Compound	Space group	Functional	Result	measured
Rb2MnCl5	I4mm, No. 107	r2SCAN+U+rVV10	magnetisation 0.20 T	-
LaEuAl2O6	Imm2, No. 44	DFT-r2SCAN	magnetisation 0.66 T; spin polarisation at Fermi level 100 %	-
Nb6VSn	Pm-3	DFT-r2SCAN	magnetisation 0.057 T; spin polarisation at Fermi level -27 %	-
Li2Mn3SbO8	P-1, No. 2	r2SCAN+U	magnetisation 0.30 T	-
Mn3I7Br	P3m1	r2SCAN+U+rVV10	magnetisation 0.41 T; spin polarisation at Fermi level 100 %	-
Th2Ni17-type Lu2Co17	-	DFT-r2SCAN	magnetisation 1.42 T; spin polarisation at Fermi level -65 %	saturation magnetisation = 1.33 T (Th2Ni17 type, 4.2 K)
Na5(CN2)3	Im-3m, No. 229	DFT-r2SCAN	magnetisation 0.063 T; spin polarisation at Fermi level -100 %	-
C28H18Br4CuF2N2O2	C2, No. 5	r2SCAN+rVV10	magnetisation 0.018 T	-
NbMn2Al5	I4/mmm, No. 139	DFT-r2SCAN	magnetisation 0.48 T; spin polarisation at Fermi level -35 %	-
Rb2IrBr2F4	I4/mmm, No. 139	DFT-r2SCAN	magnetisation 0.057 T	-
Ca2Fe12P7	Pm, No. 6	DFT-r2SCAN	magnetisation 0.007 T; spin polarisation at Fermi level -31 %	-
K3RaI4	P63/mmc	r2SCAN+rVV10	magnetisation 0.033 T; spin polarisation at Fermi level 22 %	-
Ni2PtUO8	Cmmm, No. 65	r2SCAN+U	magnetisation 0.34 T; spin polarisation at Fermi level 100 %	-
Ba2Ca2Sb2F	I4/mmm, No. 139	r2SCAN+rVV10	magnetisation 0.053 T; spin polarisation at Fermi level 91 %	-
Mn7V(PO4)12	P1, No. 1	r2SCAN+U	magnetisation 0.090 T; spin polarisation at Fermi level 96 %	-
YFe2Co	R-3m, No. 166	DFT-r2SCAN	magnetisation 1.12 T; spin polarisation at Fermi level -18 %	-